Calculated properties

We ran transition-state theory on rev-vdW-DF2//r²SCAN+rVV10 on Mo(CO)6 adsorbed on a full inhibitor layer of octylphosphonic acid (bound by OctPO3H2 → PC8H18O3* + ½ H2; 5.0 per nm²), less one molecule per cell, on clean TiN(100) (lateral cell area: 1.78 nm²) (remark: not checked against measurements; with estimated vibrations) and found that its log10 of the rate coefficient for molecular desorption in s⁻¹ at 150 °C is 12.5.

We ran transition-state theory on rev-vdW-DF2//r²SCAN+rVV10 on the reaction [C4H9S]* + Ru(EtCp)2 → EtCp* + [C4H9S]Ru(EtCp) (Ru(EtCp)2 = bis(ethylcyclopentadienyl)ruthenium) at a full inhibitor layer of butanethiol (bound by BuSH → C4H9S* + ½ H2; 6.1 per nm²), less one molecule per cell, on bare W(110) surface (1.48 nm² slab cell, gas phase at 10 Pa) (remark: not checked against measurements; from a constrained structure, not a true saddle; the final products' energy is unknown; the reference layer relaxed to a lower form; with estimated vibrations) and found that its log10 of net reaction events per site per second at 150 °C, disregarding competing reactions is -66.0, its log10 of net reaction events per site per second at 250 °C, disregarding competing reactions is -53.7 and its log10 of net reaction events per site per second at 350 °C, disregarding competing reactions is -45.4.